Computed values

| crystal | space group | functional | result | expt. |
|---|---|---|---|---|
| BaUI6 | Cc | r2SCAN+rVV10 | m$_{e}$* (DOS) 5.2 mₑ; effective density of states for electrons at T = 300 K 3e+20 per cm³; energy difference from the first conduction band to the next with the same spin 0.00 eV; separation between E$_{c}$↑ and E$_{c}$↓ 0.99 eV; effective mass of holes 34 mₑ; m$_{dh}$* 9.3 mₑ | - |
| Na$_{3}$NdTb$_{2}$Se$_{6}$ | C2/m, No. 12 | r2SCAN+rVV10 | m$_{e}$* (DOS) 1.3 mₑ; effective density of states for electrons at T = 300 K 3.6e+19 per cm³; energy separation between the two lowest conduction bands 0.37 eV; effective mass of holes 0.93 mₑ; m$_{dh}$* 1.7 mₑ; hole effective density of states (Nv) at 300 K 5.7e+19 per cm³ | - |
| Hf$_{2}$ON$_{2}$ | C2/c, No. 15 | DFT-r2SCAN | m$_{e}$* (DOS) 3.4 mₑ; effective density of states for electrons at T = 300 K 1.6e+20 per cm³; energy separation between the two lowest conduction bands 0.02 eV; effective mass of holes 1.9 mₑ; m$_{dh}$* 2.8 mₑ; hole effective density of states (Nv) at 300 K 1.2e+20 per cm³ | - |
| C$_{15}$H$_{12}$CrN$_{2}$O$_{2}$S$_{2}$ | P$\bar{1}$, No. 2 | r2SCAN+rVV10 | m$_{e}$* (DOS) 6.4 mₑ; effective density of states for electrons at T = 300 K 4.1e+20 per cm³; energy separation between the two lowest conduction bands 0.18 eV; m$_{dh}$* 19 mₑ; hole effective density of states (Nv) at 300 K 2e+21 per cm³; energy separation between the two highest valence bands 0.00 eV | - |
| B2 KCl | Pm-3m | r2SCAN+rVV10 | m$_{e}$* (DOS) 0.40 mₑ; effective density of states for electrons at T = 300 K 6.3e+18 per cm³; energy separation between the two lowest conduction bands 1.05 eV; effective mass of holes 1.5 mₑ; m$_{dh}$* 4.8 mₑ; hole effective density of states (Nv) at 300 K 2.6e+20 per cm³ | - |
| KCmCl$_{4}$ | P$\bar{1}$, No. 2 | r2SCAN+rVV10 | m$_{e}$* (DOS) 30 mₑ; effective density of states for electrons at T = 300 K 4.1e+21 per cm³; energy difference from the first conduction band to the next with the same spin 0.04 eV; effective mass of holes 7.4 mₑ; m$_{dh}$* 9.3 mₑ; hole effective density of states (Nv) at 300 K 7.1e+20 per cm³ | - |
| Zn$_{3}$ScAlO$_{6}$ | R3m, No. 160 | DFT-r2SCAN | m$_{e}$* (DOS) 0.38 mₑ; effective density of states for electrons at T = 300 K 5.8e+18 per cm³; energy separation between the two lowest conduction bands 1.27 eV; effective mass of holes 2.3 mₑ; m$_{dh}$* 4.3 mₑ; hole effective density of states (Nv) at 300 K 2.2e+20 per cm³ | - |
| Ac$_{4}$N$_{2}$Se$_{2}$S | C2/m, No. 12 | r2SCAN+rVV10 | m$_{e}$* (DOS) 1.6 mₑ; effective density of states for electrons at T = 300 K 5e+19 per cm³; energy separation between the two lowest conduction bands 1.21 eV; effective mass of holes 0.86 mₑ; m$_{dh}$* 1.1 mₑ; hole effective density of states (Nv) at 300 K 2.7e+19 per cm³ | - |
| C6H11I3N2 | P-1 | r2SCAN+rVV10 | m$_{e}$* (DOS) 5.0 mₑ; effective density of states for electrons at T = 300 K 2.8e+20 per cm³; energy separation between the two lowest conduction bands 0.00 eV; effective mass of holes 3.7 mₑ; m$_{dh}$* 6.7 mₑ; hole effective density of states (Nv) at 300 K 4.3e+20 per cm³ | - |
| Cs2NiMoSe4 | Fddd | r2SCAN+rVV10 | m$_{e}$* (DOS) 3.7 mₑ; effective density of states for electrons at T = 300 K 1.8e+20 per cm³; energy separation between the two lowest conduction bands 0.00 eV; effective mass of holes 3.3 mₑ; m$_{dh}$* 7.3 mₑ; hole effective density of states (Nv) at 300 K 5e+20 per cm³ | - |
| ordered Sr$_{0.8}$Ca$_{0.2}$F$_{2}$ | I4/m, No. 87 | DFT-r2SCAN | m$_{e}$* (DOS) 0.54 mₑ; effective density of states for electrons at T = 300 K 9.9e+18 per cm³; energy separation between the two lowest conduction bands 1.26 eV; effective mass of holes 3.7 mₑ; m$_{dh}$* 10 mₑ; hole effective density of states (Nv) at 300 K 8e+20 per cm³ | - |
| S2O6I2F2 | P212121 | r2SCAN+rVV10 | m$_{e}$* (DOS) 7.5 mₑ; effective density of states for electrons at T = 300 K 5.1e+20 per cm³; energy separation between the two lowest conduction bands 0.00 eV; effective mass of holes 12 mₑ; m$_{dh}$* 12 mₑ; hole effective density of states (Nv) at 300 K 1.1e+21 per cm³ | - |
| MgTa$_{2}$Co$_{3}$Sb$_{3}$ | Cc, No. 9 | DFT-r2SCAN | m$_{e}$* (DOS) 3.1 mₑ; effective density of states for electrons at T = 300 K 1.4e+20 per cm³; energy separation between the two lowest conduction bands 0.00 eV; effective mass of holes 3.3 mₑ; m$_{dh}$* 7.4 mₑ; hole effective density of states (Nv) at 300 K 5.1e+20 per cm³ | - |
| potassium yttrium pyrophosphate | P2$_{1}$/c, No. 14 | DFT-r2SCAN | m$_{e}$* (DOS) 0.56 mₑ; effective density of states for electrons at T = 300 K 1.1e+19 per cm³; energy separation between the two lowest conduction bands 0.91 eV; effective mass of holes 5.5 mₑ; m$_{dh}$* 5.4 mₑ; hole effective density of states (Nv) at 300 K 3.1e+20 per cm³ | - |
| Cd2GeO4 | Fddd | DFT-r2SCAN | m$_{e}$* (DOS) 0.24 mₑ; effective density of states for electrons at T = 300 K 3e+18 per cm³; energy separation between the two lowest conduction bands 4.30 eV; effective mass of holes 3.2 mₑ; m$_{dh}$* 8.5 mₑ; hole effective density of states (Nv) at 300 K 6.2e+20 per cm³ | - |
| Ag$_{2}$SiF$_{8}$ | C2/m, No. 12 | DFT-r2SCAN | m$_{e}$* (DOS) 6.6 mₑ; effective density of states for electrons at T = 300 K 4.3e+20 per cm³; energy difference from the first conduction band to the next with the same spin 0.11 eV; effective mass of holes 3.0 mₑ; m$_{dh}$* 7.9 mₑ; hole effective density of states (Nv) at 300 K 5.6e+20 per cm³ | - |
| CaLa$_{2}$ThN$_{4}$ | I4/mmm, No. 139 | DFT-r2SCAN | m$_{e}$* (DOS) 0.48 mₑ; effective density of states for electrons at T = 300 K 8.3e+18 per cm³; energy separation between the two lowest conduction bands 1.67 eV; effective mass of holes 0.66 mₑ; m$_{dh}$* 2.1 mₑ; hole effective density of states (Nv) at 300 K 7.8e+19 per cm³ | - |
| KBa$_{2}$CoO$_{4}$ | I4/mmm, No. 139 | r2SCAN+U | m$_{e}$* (DOS) 28 mₑ; effective density of states for electrons at T = 300 K 3.6e+21 per cm³; energy difference from the first conduction band to the next with the same spin 0.00 eV; effective mass of holes 3.8 mₑ; m$_{dh}$* 3.2 mₑ; hole effective density of states (Nv) at 300 K 1.4e+20 per cm³ | - |
| In$_{2}$VF$_{4}$ | I4/mmm, No. 139 | r2SCAN+U | m$_{e}$* (DOS) 1.1 mₑ; effective density of states for electrons at T = 300 K 3.1e+19 per cm³; energy difference from the first conduction band to the next with the same spin 0.04 eV; m$_{dh}$* 35 mₑ; hole effective density of states (Nv) at 300 K 5.2e+21 per cm³; energy offset ΔE to the next same-spin valence band 0.00 eV | - |
| GeOSe | I2$_{1}$2$_{1}$2$_{1}$, No. 24 | DFT-r2SCAN | m$_{e}$* (DOS) 0.37 mₑ; effective density of states for electrons at T = 300 K 5.6e+18 per cm³; energy separation between the two lowest conduction bands 1.83 eV; effective mass of holes 1.1 mₑ; m$_{dh}$* 1.0 mₑ; hole effective density of states (Nv) at 300 K 2.6e+19 per cm³ | - |
| Tl$_{2}$AgZnF$_{6}$ | I4/mmm, No. 139 | DFT-r2SCAN | m$_{e}$* (DOS) 5.6 mₑ; effective density of states for electrons at T = 300 K 3.3e+20 per cm³; energy difference from the first conduction band to the next with the same spin 3.92 eV; effective mass of holes 1.3 mₑ; m$_{dh}$* 1.5 mₑ; hole effective density of states (Nv) at 300 K 4.6e+19 per cm³ | - |
| Be2MnCl6 | C2/c | r2SCAN+U | m$_{e}$* (DOS) 25 mₑ; effective density of states for electrons at T = 300 K 3.2e+21 per cm³; energy difference from the first conduction band to the next with the same spin 0.05 eV; effective mass of holes 11 mₑ; m$_{dh}$* 6.4 mₑ; hole effective density of states (Nv) at 300 K 4.1e+20 per cm³ | - |
| AlH$_{4}$ | P$\bar{3}$1m, No. 162 | r2SCAN+rVV10 | m$_{e}$* (DOS) 1.3 mₑ; effective density of states for electrons at T = 300 K 3.8e+19 per cm³; energy separation between the two lowest conduction bands 1.58 eV; effective mass of holes 3.3 mₑ; m$_{dh}$* 14 mₑ; hole effective density of states (Nv) at 300 K 1.4e+21 per cm³ | - |
| ordered Cs$_{1.5}$K$_{0.5}$AuBi | Pm, No. 6 | r2SCAN+rVV10 | m$_{e}$* (DOS) 0.31 mₑ; effective density of states for electrons at T = 300 K 4.3e+18 per cm³; energy separation between the two lowest conduction bands 0.33 eV; effective mass of holes 2.1 mₑ; m$_{dh}$* 2.1 mₑ; hole effective density of states (Nv) at 300 K 7.8e+19 per cm³ | - |
| Cu9Ti2O6(B2O5)2(BO3)2 | P-1 | DFT-r2SCAN | m$_{e}$* (DOS) 14 mₑ; effective density of states for electrons at T = 300 K 1.4e+21 per cm³; energy difference from the first conduction band to the next with the same spin 0.01 eV; m$_{dh}$* 11 mₑ; hole effective density of states (Nv) at 300 K 9.3e+20 per cm³; energy offset ΔE to the next same-spin valence band 0.04 eV | - |
| 51R-silicon carbide | - | DFT-r2SCAN | m$_{e}$* (DOS) 1.0 mₑ; effective density of states for electrons at T = 300 K 2.6e+19 per cm³; energy separation between the two lowest conduction bands 0.23 eV; effective mass of holes 1.6 mₑ; m$_{dh}$* 2.2 mₑ; hole effective density of states (Nv) at 300 K 8.4e+19 per cm³ | SiC (α, P63mc): hole mass 1 m_e (weighted average) |
| Cs$_{2}$TlBiO$_{4}$ | I$\bar{4}$, No. 82 | DFT-r2SCAN | m$_{e}$* (DOS) 1.9 mₑ; effective density of states for electrons at T = 300 K 6.7e+19 per cm³; energy separation between the two lowest conduction bands 1.91 eV; effective mass of holes 1.1 mₑ; m$_{dh}$* 1.2 mₑ; hole effective density of states (Nv) at 300 K 3.4e+19 per cm³ | - |
| Tl2HgBr2Cl2 | C2/m | r2SCAN+rVV10 | m$_{e}$* (DOS) 0.73 mₑ; effective density of states for electrons at T = 300 K 1.6e+19 per cm³; energy separation between the two lowest conduction bands 2.22 eV; effective mass of holes 0.97 mₑ; m$_{dh}$* 1.4 mₑ; hole effective density of states (Nv) at 300 K 3.9e+19 per cm³ | - |
| C2H10Cl2N2Pt | P4/mnc | r2SCAN+rVV10 | m$_{e}$* (DOS) 2.3 mₑ; effective density of states for electrons at T = 300 K 8.9e+19 per cm³; energy separation between the two lowest conduction bands 0.07 eV; effective mass of holes 0.59 mₑ; m$_{dh}$* 2.7 mₑ; hole effective density of states (Nv) at 300 K 1.1e+20 per cm³ | - |
| C$_{4}$H$_{9}$CaCl$_{2}$N$_{3}$O$_{11}$ | P$\bar{1}$, No. 2 | r2SCAN+rVV10 | m$_{e}$* (DOS) 9.8 mₑ; effective density of states for electrons at T = 300 K 7.7e+20 per cm³; energy separation between the two lowest conduction bands 0.02 eV; effective mass of holes 11 mₑ; m$_{dh}$* 9.6 mₑ; hole effective density of states (Nv) at 300 K 7.5e+20 per cm³ | - |
| CsBaCo2Br8 | P-1 | r2SCAN+U+rVV10 | m$_{e}$* (DOS) 11 mₑ; effective density of states for electrons at T = 300 K 9.1e+20 per cm³; energy difference from the first conduction band to the next with the same spin 2.51 eV; effective mass of holes 6.3 mₑ; m$_{dh}$* 6.6 mₑ; hole effective density of states (Nv) at 300 K 4.3e+20 per cm³ | - |
| In2MoO4(TeO3)2 | P21/c | r2SCAN+rVV10 | m$_{e}$* (DOS) 2.5 mₑ; effective density of states for electrons at T = 300 K 9.7e+19 per cm³; energy separation between the two lowest conduction bands 0.00 eV; effective mass of holes 12 mₑ; m$_{dh}$* 11 mₑ; hole effective density of states (Nv) at 300 K 9.7e+20 per cm³ | - |